Calculated properties

r²SCAN gives a-Si$_{21.4}$B$_{7.3}$Zr$_{5.9}$O$_{65.5}$ (remark: a learned potential made the glass) a zero-frequency dielectric constant of 5.38.
r²SCAN with HSE06's shift gives a-GeSbTe (atomic ratio Ge:Sb:Te = 14:11:75) (remark: a learned potential made the glass) a n at 1550 nm of 4.811.